Computed values

According to r2SCAN + spin-orbit coupling, electrons in the conduction band of trigonal Mo2WSe4S2 (No. 156) (remark: The undoped crystal's own electrons and holes change the coefficient by 10 μV/K or more up to 10¹⁸ per cm³ at 900 K, and the second set's often at heavier doping and lower temperature too. Those values hang on the gap, and on giving electrons and holes the same relaxation time. r2SCAN usually makes a gap too narrow. HSE06 gives these bands a gap of 1.13 eV) has a Seebeck coefficient at 900 K and a carrier concentration of 1e+18 cm⁻³ of -418 μV/K, a Seebeck coefficient at 900 K and a carrier concentration of 1e+19 cm⁻³ of -382 μV/K, a Seebeck coefficient at 900 K and a carrier concentration of 1e+20 cm⁻³ of -198 μV/K and a Seebeck coefficient at 900 K and a carrier concentration of 1e+21 cm⁻³ of -100 μV/K. According to r2SCAN + spin-orbit coupling, p-type transport in trigonal AlAsO4 (No. 152) (remark: The holes are so heavy that they may hop rather than move in bands, which the calculation assumes) has a Seebeck coefficient at 900 K and a carrier concentration of 1e+18 cm⁻³ of 897 μV/K, a Seebeck coefficient at 900 K and a carrier concentration of 1e+19 cm⁻³ of 699 μV/K, a Seebeck coefficient at 900 K and a carrier concentration of 1e+20 cm⁻³ of 500 μV/K and a Seebeck coefficient at 900 K and a carrier concentration of 1e+21 cm⁻³ of 303 μV/K. According to r2SCAN + spin-orbit coupling, electrons in the conduction band of monoclinic YLaO3 (No. 11) has a Seebeck coefficient at 900 K and a carrier concentration of 1e+18 cm⁻³ of -584 μV/K, a Seebeck coefficient at 900 K and a carrier concentration of 1e+19 cm⁻³ of -387 μV/K, a Seebeck coefficient at 900 K and a carrier concentration of 1e+20 cm⁻³ of -198 μV/K and a Seebeck coefficient at 900 K and a carrier concentration of 1e+21 cm⁻³ of -58 μV/K. According to HSE06 + spin-orbit coupling, p-type transport in monoclinic Bi7O5F11 (No. 5) (remark: The holes are so heavy that they may hop rather than move in bands, which the calculation assumes) has a Seebeck coefficient at 900 K and a carrier concentration of 1e+18 cm⁻³ of 805 μV/K, a Seebeck coefficient at 900 K and a carrier concentration of 1e+19 cm⁻³ of 606 μV/K, a Seebeck coefficient at 900 K and a carrier concentration of 1e+20 cm⁻³ of 408 μV/K and a Seebeck coefficient at 900 K and a carrier concentration of 1e+21 cm⁻³ of 207 μV/K. At the HSE06 + spin-orbit coupling level, p-type transport in 2H-PbI2 shows a Seebeck coefficient at 900 K and a carrier concentration of 1e+18 cm⁻³ of 736 μV/K, a Seebeck coefficient at 900 K and a carrier concentration of 1e+19 cm⁻³ of 539 μV/K, a Seebeck coefficient at 900 K and a carrier concentration of 1e+20 cm⁻³ of 346 μV/K and a Seebeck coefficient at 900 K and a carrier concentration of 1e+21 cm⁻³ of 174 μV/K. According to r2SCAN + spin-orbit coupling, electrons in PdSe2 (C2/c) (remark: The undoped crystal's own electrons and holes change the coefficient by 10 μV/K or more up to 10¹⁹ per cm³ at 300 K, up to 10²⁰ at 600 K and up to 10²⁰ at 900 K, and the second set's often at heavier doping and lower temperature too. Those values hang on the gap, and on giving electrons and holes the same relaxation time. r2SCAN usually makes a gap too narrow. HSE06 gives these bands a gap of 0.71 eV) has a Seebeck coefficient at 900 K and a carrier concentration of 1e+18 cm⁻³ of -70 μV/K, a Seebeck coefficient at 900 K and a carrier concentration of 1e+19 cm⁻³ of -77 μV/K, a Seebeck coefficient at 900 K and a carrier concentration of 1e+20 cm⁻³ of -124 μV/K and a Seebeck coefficient at 900 K and a carrier concentration of 1e+21 cm⁻³ of -96 μV/K. According to r2SCAN + spin-orbit coupling, p-type transport in tetragonal AlIn2P3 (No. 119) has a Seebeck coefficient at 900 K and a carrier concentration of 1e+18 cm⁻³ of 676 μV/K, a Seebeck coefficient at 900 K and a carrier concentration of 1e+19 cm⁻³ of 479 μV/K, a Seebeck coefficient at 900 K and a carrier concentration of 1e+20 cm⁻³ of 288 μV/K and a Seebeck coefficient at 900 K and a carrier concentration of 1e+21 cm⁻³ of 129 μV/K. At the HSE06 level, electrons in the conduction band of hexagonal CuTmGe (No. 194) shows a Seebeck coefficient at 900 K and a carrier concentration of 1e+18 cm⁻³ of -28 μV/K, a Seebeck coefficient at 900 K and a carrier concentration of 1e+19 cm⁻³ of -28 μV/K, a Seebeck coefficient at 900 K and a carrier concentration of 1e+20 cm⁻³ of -29 μV/K and a Seebeck coefficient at 900 K and a carrier concentration of 1e+21 cm⁻³ of -32 μV/K. According to r2SCAN + spin-orbit coupling, electrons in the conduction band of cubic GaAuBa (No. 198) (remark: The undoped crystal's own electrons and holes change the coefficient by 10 μV/K or more up to 10²¹ per cm³ at 300 K, up to 10²¹ at 600 K and up to 10²¹ at 900 K, and the second set's often at heavier doping and lower temperature too. Those values, of which some even have their sign reversed, hang on the overlap, and on giving electrons and holes the same relaxation time. r2SCAN can close a real gap. HSE06 gives these bands no gap) has a Seebeck coefficient at 900 K and a carrier concentration of 1e+18 cm⁻³ of 32 μV/K, a Seebeck coefficient at 900 K and a carrier concentration of 1e+19 cm⁻³ of 32 μV/K, a Seebeck coefficient at 900 K and a carrier concentration of 1e+20 cm⁻³ of 31 μV/K and a Seebeck coefficient at 900 K and a carrier concentration of 1e+21 cm⁻³ of 12 μV/K. According to r2SCAN + spin-orbit coupling, p-type transport in orthorhombic GaRbCl4 (No. 62) (remark: The holes are so heavy that they may hop rather than move in bands, which the calculation assumes) has a Seebeck coefficient at 900 K and a carrier concentration of 1e+18 cm⁻³ of 834 μV/K, a Seebeck coefficient at 900 K and a carrier concentration of 1e+19 cm⁻³ of 636 μV/K, a Seebeck coefficient at 900 K and a carrier concentration of 1e+20 cm⁻³ of 437 μV/K and a Seebeck coefficient at 900 K and a carrier concentration of 1e+21 cm⁻³ of 241 μV/K. At the HSE06 + spin-orbit coupling level, electrons in the conduction band of monoclinic Nb13CuO33 (No. 12) shows a Seebeck coefficient at 900 K and a carrier concentration of 1e+18 cm⁻³ of -611 μV/K, a Seebeck coefficient at 900 K and a carrier concentration of 1e+19 cm⁻³ of -413 μV/K, a Seebeck coefficient at 900 K and a carrier concentration of 1e+20 cm⁻³ of -217 μV/K and a Seebeck coefficient at 900 K and a carrier concentration of 1e+21 cm⁻³ of -77 μV/K. At the HSE06 + spin-orbit coupling level, electrons in the conduction band of monoclinic SnAuAs (No. 5) shows a Seebeck coefficient at 900 K and a carrier concentration of 1e+18 cm⁻³ of -38 μV/K, a Seebeck coefficient at 900 K and a carrier concentration of 1e+19 cm⁻³ of -91 μV/K, a Seebeck coefficient at 900 K and a carrier concentration of 1e+20 cm⁻³ of -231 μV/K and a Seebeck coefficient at 900 K and a carrier concentration of 1e+21 cm⁻³ of -106 μV/K. At the r2SCAN + spin-orbit coupling level, holes in GaAl2(PO4)3 (C2) (remark: The holes are so heavy that they may hop rather than move in bands, which the calculation assumes) shows a Seebeck coefficient at 900 K and a carrier concentration of 1e+18 cm⁻³ of 878 μV/K, a Seebeck coefficient at 900 K and a carrier concentration of 1e+19 cm⁻³ of 680 μV/K, a Seebeck coefficient at 900 K and a carrier concentration of 1e+20 cm⁻³ of 481 μV/K and a Seebeck coefficient at 900 K and a carrier concentration of 1e+21 cm⁻³ of 283 μV/K. According to r2SCAN + spin-orbit coupling, p-type transport in orthorhombic CoPS (No. 61) (remark: The undoped crystal's own electrons and holes change the coefficient by 10 μV/K or more up to 10¹⁸ per cm³ at 900 K, and the second set's often at heavier doping and lower temperature too. Those values hang on the gap, and on giving electrons and holes the same relaxation time. r2SCAN usually makes a gap too narrow. HSE06 gives these bands a gap of 1.88 eV) has a Seebeck coefficient at 900 K and a carrier concentration of 1e+18 cm⁻³ of 668 μV/K, a Seebeck coefficient at 900 K and a carrier concentration of 1e+19 cm⁻³ of 522 μV/K, a Seebeck coefficient at 900 K and a carrier concentration of 1e+20 cm⁻³ of 327 μV/K and a Seebeck coefficient at 900 K and a carrier concentration of 1e+21 cm⁻³ of 156 μV/K. At the HSE06 + spin-orbit coupling level, p-type transport in trigonal TiZr2Ba3O9 (No. 164) shows a Seebeck coefficient at 900 K and a carrier concentration of 1e+18 cm⁻³ of 842 μV/K, a Seebeck coefficient at 900 K and a carrier concentration of 1e+19 cm⁻³ of 644 μV/K, a Seebeck coefficient at 900 K and a carrier concentration of 1e+20 cm⁻³ of 446 μV/K and a Seebeck coefficient at 900 K and a carrier concentration of 1e+21 cm⁻³ of 248 μV/K. At the r2SCAN + spin-orbit coupling level, electrons in the conduction band of tetragonal Ga2TeSe2 (No. 109) shows a Seebeck coefficient at 900 K and a carrier concentration of 1e+18 cm⁻³ of -672 μV/K, a Seebeck coefficient at 900 K and a carrier concentration of 1e+19 cm⁻³ of -474 μV/K, a Seebeck coefficient at 900 K and a carrier concentration of 1e+20 cm⁻³ of -280 μV/K and a Seebeck coefficient at 900 K and a carrier concentration of 1e+21 cm⁻³ of -107 μV/K.